Calculated properties

the reaction ring-C6* → chain-C6* on Al-terminated Al3Ta(110), chain-C6: a chain of bare carbon atoms, ring-C6: a ring of bare carbon atoms
functional: r2SCAN+rVV10//rev-vdW-DF2
remark: not checked against measurements
energy change of the surface reaction, each species adsorbed on its own: -1.06 eV

otherwise H-covered Si(110), reaction SbH3(g) → SbH2* + H* (dissociative adsorption) at two top atoms that surface each other across a trough (bare Si and bare Si), 1.25 nm² cell
functional: HSE06-D3(BJ)//r2SCAN+rVV10
remark: not checked against measurements
ΔE_rxn from the separated reactants to the product: -2.91 eV